Compound  Space group  Case  Method  Result  measured
Fe4NiAl8  I4/mmm, tetragonal  -  r2SCAN  magnetization M 0.00 μB per atom  -
samarium orthoantimonate  P2/c, monoclinic  -  r2SCAN  bulk elastic modulus 141 GPa  -
NaCl-type barium selenide  -  -  HSE06  calculated direct gap E_g^dir 3.07 eV  smallest direct gap = 3.66 eV (NaCl structure, 2 K, at X)
magnesium cobalt hydride  I4mm, tetragonal  gap: HSE06, wavelength: 589, thickness: 500  an independent-particle absorption spectrum (r²SCAN+rVV10, shifted to HSE06's gap)  calculated absorption onset offset E_onset − E_g 1.63 eV; polarization anisotropy of the absorption onset 0.07 eV; absorption coefficient at 589 nm 0.00 per μm; theoretical maximum solar cell efficiency for a film 500 nm thick 2.8 %; optical constant n at 589 nm 2.68; birefringence (λ = 589 nm) 0.499  -